First-principles data

With AM05, we obtain for CrN$_5$Ti$_2$Zr$_2$ (space group #107) (remark: not the ground state; doubtful: it includes the strain energy of another functional's geometry) a heat of formation of -1.7 eV/atom. With rev-vdW-DF2, we obtain for Hf$_3$SSe$_3$Te$_2$ (space group #8) a heat of formation of -1.2 eV/atom. Calculations on barium orthogermanate (Ba$_2$GeO$_4$) (space group #11) with HSE06 yield a heat of formation of -2.5 eV/atom. With HSE06+D3(BJ), we obtain for Ni$_2$TaTe$_2$ (space group #62) (remark: doubtful: it includes the strain energy of another functional's geometry) a heat of formation of -0.4 eV/atom. Calculations on Ge$_2$SiSn (space group #26) with r2SCAN yield a heat of formation of 0.1 eV/atom. With PET-MAD-S 1.6+D3(BJ) (machine-learned potential), we obtain for Ba$_3$N$_6$Sr$_3$Ta$_2$ (space group #6) a heat of formation of -1.1 eV/atom. Calculations on Sb$_4$SeTe$_5$ (space group #160) with r2SCAN+D4 (remark: doubtful: it includes the strain energy of another functional's geometry) yield a heat of formation of -0.1 eV/atom. With BEEF-vdW, we obtain for NiRu$_5$ (space group #155) (remark: doubtful: it includes the strain energy of another functional's geometry) a heat of formation of 0.1 eV/atom. With PBEsol, we obtain for AgAuPd$_2$Sb$_8$ (space group #139) a heat of formation of -0.1 eV/atom. With PET-MAD-S 1.6 (machine-learned potential), we obtain for Cd$_4$MgY$_2$ (space group #12) a heat of formation of -0.3 eV/atom. With GAM, we obtain for Cu$_4$Te$_4$Ti (space group #121) a heat of formation of -0.1 eV/atom. With r2SCAN+rVV10, we obtain for Nb$_{10}$O$_3$Se (space group #38) (remark: doubtful: it includes the strain energy of another functional's geometry) a heat of formation of -0.9 eV/atom. With HSE06, we obtain for Pt$_2$SSe$_7$Sn$_2$ (space group #8) (remark: doubtful: it includes the strain energy of another functional's geometry) a heat of formation of -0.5 eV/atom. Calculations on NOSbTh$_2$ (space group #119) with LDA (remark: doubtful: it includes the strain energy of another functional's geometry) yield a heat of formation of -2.5 eV/atom. With vdW-DF-cx, we obtain for an atomically thin sheet of monoclinic HfMoSe10Sn3 (space group Cm, no. 8) (layer number N = 1) (remark: doubtful: it includes the strain energy of another functional's geometry) a heat of formation of -0.4 eV/atom. Calculations on InY$_2$Zn (space group #225) with WC (remark: doubtful: it includes the strain energy of another functional's geometry) yield a heat of formation of -0.5 eV/atom.